{"compound": "bare amorphous InGaZnO4", "system": "C atom (bonded to H and 2 C; one of 3 alike) of intact adsorbed pyridine, coverage 0.86 per nm²", "method": "HSE06 ΔSCF on r2SCAN+rVV10 geometries", "remark": "its lab check passed, but had no case like this; one small patch, and a learned potential made the glass", "core-level C 1s binding energy (from the vacuum level of the adsorbate-free surface, calibrated to one measured line) [eV]": 291.56}
{"compound": "gaseous benzene (C6H6)", "system": "C atom (bonded to H and 2 C; one of 6 alike), single molecule in vacuum", "method": "PBEsol ΔSCF on r2SCAN+rVV10 geometries", "core-level C 1s binding energy (from the vacuum level, calibrated to one measured line) [eV]": 290.41, "core-level C 1s binding-energy shift (relative to C bonded to 4 H in gaseous CH4) [eV]": -0.43}
{"compound": "adsorbate-free Ir (111) facet", "system": "C atom (bonded to 3 H and C; C-C 1.52 Å; 3.0 Å above the adsorbate-free surface's top heavy atom) of intact adsorbed AlEt3, adsorption density 0.98 nm⁻²", "method": "r2SCAN ΔSCF on r2SCAN+rVV10 geometries", "remark": "its lab check passed, but had no case like this; partly dissociated, with a bond stretched by over 18%", "core-level C 1s binding energy (from the Fermi level, calibrated to one measured line) [eV]": 284.04}
{"compound": "clean (1̄11)-oriented monoclinic HfO₂ surface", "system": "C atom (in C6H18HfN3; bonded to 3 H and N; one of 6 alike) of the adsorbed product of the step Hf(NMe2)4 → Hf(NMe2)3* + NMe2*, adsorption density 0.76 nm⁻²", "method": "PBEsol ΔSCF on r2SCAN+rVV10 geometries", "remark": "its lab check passed, but had no case like this; the product may have lower forms", "core-level C 1s binding energy (from the vacuum level of the adsorbate-free surface, calibrated to one measured line) [eV]": 290.97}
{"compound": "gaseous pentamethylcyclopentadiene (C5Me5H)", "system": "C atom (bonded to 3 H and C; C-C 1.49 Å; the lower in binding energy of 2 such; one of 2 alike), single molecule in vacuum", "method": "r2SCAN ΔSCF on r2SCAN+rVV10 geometries", "core-level C 1s binding energy (from the vacuum level, calibrated to one measured line) [eV]": 290.34, "core-level C 1s binding-energy shift (relative to C bonded to 4 H in gaseous CH4) [eV]": -0.50, "initial-state part of the C 1s shift (relative to C bonded to 4 H in gaseous CH4) [eV]": 0.31, "final-state (screening) part of the C 1s shift (relative to C bonded to 4 H in gaseous CH4) [eV]": -0.81}
{"compound": "Ru(0001) fully covered with fcc-site H", "system": "C atom (bonded to 2 H, N and C) of intact adsorbed BuNH2, adsorption density 0.99 nm⁻²", "method": "RPBE ΔSCF on r2SCAN+rVV10 geometries", "remark": "its lab check passed, but had no case like this; the hole is probably overscreened in this small cell", "core-level C 1s binding energy (from the Fermi level, calibrated to one measured line) [eV]": 285.87}
{"compound": "α-cristobalite SiO₂(101) with 4.9 Q³ silanols/nm²", "system": "C atom (in C5H9N2, which has no bond to the surface; bonded to H, C and N; one of 2 alike) of reacted 1,3-dimethylimidazol-2-ylidene (turned into C5H9N2 (with H from the slab, with no bond to the surface)), adsorption density 0.61 nm⁻²", "method": "HSE06 ΔSCF on r2SCAN+rVV10 geometries", "remark": "its lab check passed, but had no case like this; other products may be lower", "core-level C 1s binding energy (from the vacuum level of the adsorbate-free surface, calibrated to one measured line) [eV]": 292.26}
{"compound": "clean (010)-oriented NiSi surface (Pnma convention, b shorter than a and c)", "system": "C atom (bonded to 3 H and Al, and to Ni of the surface; C-Al 2.08 Å, C-surface Ni 2.20 Å) of intact adsorbed AlMe3, adsorption density 0.89 nm⁻²", "method": "r2SCAN ΔSCF on r2SCAN+rVV10 geometries", "remark": "its lab check passed, but had no case like this; the thin slab distorts; the surface is metastable, as it has a lower form; at best metastable, as a reacted form is lower", "core-level C 1s binding energy (from the Fermi level, calibrated to one measured line) [eV]": 283.55}